DFT results

formula  space group  method  result
NaSrAs  F-43m  PET-MAD-S 1.6 (machine-learned potential)  enthalpy of formation -1.05 eV/atom
IrNiSi<sub>2</sub>  Pmc2<sub>1</sub>  HSE  K<sub>0</sub> 210 GPa
CuInZrSe3  P21/m  SCAN+rVV10  computed band-gap energy 0.32 eV
KLuTe2  R-3m  GGA-PBEsol  electron effective mass 0.42 m_e